trigonal Ge₂Se₃Sr (P3̄m1) by DFT-r2SCAN → frequency of the lowest Γ-point optical mode (negative values denote imaginary frequencies) -79.52 cm^-1
ScCo2In (Fm-3m) by DFT-HSE06 → frequency of the lowest Γ-point optical mode (negative values denote imaginary frequencies) 206.8 cm^-1